DFT results

At the r2SCAN-D4//ωB97X-D3(BJ) level, the gas-phase protolysis MoO2Br2 + CH3SH → MoO2(CH3S)Br + HBr (remark: the same calculation in ωB97M-V missed its lab check on transition metals' reaction enthalpies) shows a ΔH$_{rxn}$ at 298 K of 20.7 kJ mol⁻¹.